Computed values

HSE predicts that A15 V3Al (uniaxial strain ∥ [110]: +0.75%) has a calculated band gap of 0.00 eV. Experiment gives unstrained V3Al (A15, Pm-3n) a band gap of 0 eV (a metal, no gap).